Computed values

harmonic transition-state theory on RPBE//rev-vdW-DF2 predicts that the reaction Hf(HCl)(NH2)CpCl* → Hf(NH2)CpCl* + HCl* on Hf/N-terminated HfN(100) (remark: a reactant or product has no intact minimum) has a log10 of the forward rate constant in s⁻¹ (200 °C) of 12.6, a log10 of the forward rate constant in s⁻¹ (300 °C) of 12.6 and a log10 of the forward rate constant in s⁻¹ (400 °C) of 12.5.

harmonic transition-state theory on r2SCAN+rVV10//rev-vdW-DF2 gives the dissociation of Ir(cyclo[C(CH2)CHCHCHCH])(COD)* into Ir(COD)* and cyclo[C(CH2)CHCHCHCH]* on the Ir(211) surface (cod: 1,5-cyclooctadiene) (remark: the same calculation in rev-vdW-DF2 missed its lab check on barriers; an adsorbate's ring lies on the surface, and has nearly left its metal) a log10 of the forward rate constant in s⁻¹ (200 °C) of 9.0, a log10 of the forward rate constant in s⁻¹ (300 °C) of 9.8 and a log10 of the forward rate constant in s⁻¹ (400 °C) of 10.3.

harmonic transition-state theory on RPBE//rev-vdW-DF2 gives SiCl3(a) → SiCl2(a) + Cl(a) on the Rh(100) facet a log10 of the forward rate constant in s⁻¹ (200 °C) of 11.7, a log10 of the forward rate constant in s⁻¹ (300 °C) of 11.8, a log10 of the forward rate constant in s⁻¹ (400 °C) of 11.9 and a log10 of the backward rate constant in s⁻¹ (300 °C, per site at unit coverages) of 5.2.

harmonic transition-state theory on rev-vdW-DF2 gives the reaction HCOOH* → COOH* + H* on Ru(10-15) precovered with 1.8 acac per nm² (1.69 nm² cell, acac: acetylacetonate) (remark: this method missed its lab check on clean surfaces' barriers; the saddle is mainly another motion than the bond's breaking) a log10 of the forward rate constant in s⁻¹ (200 °C) of 11.4, a log10 of the forward rate constant in s⁻¹ (300 °C) of 11.8, a log10 of the forward rate constant in s⁻¹ (400 °C) of 12.0 and a log10 of the backward rate constant in s⁻¹ (300 °C, per site at unit coverages) of 4.4.